Computed values

Q: What does MACE-MPA-0 (machine-learned potential) give for Ca1 H1 P1 Zn1 in P6₃mc?
A: The bulk modulus B is 65 GPa.

Q: What does r2SCAN+rVV10+SOC give for C₁₈H₁₄O₂Se₂ in P-1 (remark: doubtful)?
A: The electron band mass is 1.17 mₑ.

Task: estimate the M06-SX result for silicon carbide (SiC) in P-4m2 ((001) in-plane biaxial strain of +1%).
Answer: theoretical bandgap 0.0 eV
When unstrained SiC (phase not stated) is measured, the band gap is 3.2 eV.

Task: estimate the r2SCAN result for AlB2-type TaB2 in P6/mmm (-1% uniaxial strain along [0001]).
Answer: cell parameter a 3.103 Å, lattice parameter c 3.275 Å, calculated density 12.32 g/cm³, average distance from each atom to its closest neighbor 2.003 Å, shortest Ta–X distance (X in the first shell) 2.427 Å and longest Ta–neighbour distance in the first coordination sphere 2.427 Å
Measurements on unstrained TaB2 (P6/mmm) find a density of 12.58 g/cm³. Measurements on unstrained TaB2 (hexagonal, P6/mmm) find a = 3.078 Å.